First-principles data

CuCd<sub>2</sub>GaTe<sub>4</sub> (space group I-42m) | strained cells' levels (r2SCAN, without spin-orbit coupling) | electrons' deformation potential: 5.8 eV
BaCu2Te2 (space group Pnma) | strained cells' levels (r2SCAN, without spin-orbit coupling) | electrons' deformation potential: 1.3 eV
Cu2CdGeTe2S2 (space group C2) | strained cells' levels (r2SCAN, without spin-orbit coupling) | electrons' deformation potential: 6.0 eV
Ge2TeSe (space group R3m), temperature: 900, bands: hse06, carriers: electrons, doping: 19 | strained cells' levels (r2SCAN, without spin-orbit coupling) | electrons' deformation potential: 3.0 eV
In<sub>2</sub>Te<sub>2</sub>Se (space group Cc) | strained cells' levels (r2SCAN, without spin-orbit coupling) | electrons' deformation potential: 2.3 eV
Hg<sub>2</sub>BeTe<sub>3</sub> (space group Cmc2<sub>1</sub>) | strained cells' levels (r2SCAN, without spin-orbit coupling) | electrons' deformation potential: 6.2 eV
AgMg<sub>2</sub>InS<sub>4</sub> (space group Pmn2<sub>1</sub>), temperature: 600, bands: hse06, carriers: electrons, doping: 19 | strained cells' levels (r2SCAN, without spin-orbit coupling) | electrons' deformation potential: 3.1 eV
CdAlAsSe (space group R3m) | strained cells' levels (r2SCAN, without spin-orbit coupling) | electrons' deformation potential: 5.6 eV
Cu<sub>2</sub>MgBr<sub>4</sub> (space group I-42m) | strained cells' levels (r2SCAN, without spin-orbit coupling) | electrons' deformation potential: 2.3 eV
Ge<sub>4</sub>Te<sub>3</sub>Se (space group R3m) | strained cells' levels (r2SCAN, without spin-orbit coupling) | electrons' deformation potential: 1.1 eV
Zn<sub>2</sub>Sn<sub>2</sub>AsP<sub>3</sub> (space group C2) | strained cells' levels (r2SCAN, without spin-orbit coupling) | electrons' deformation potential: 6.6 eV
Ag<sub>2</sub>CdGeSe<sub>4</sub> (space group I-4), temperature: 600, bands: hse06, carriers: electrons, doping: 19 | strained cells' levels (r2SCAN, without spin-orbit coupling) | electrons' deformation potential: 4.4 eV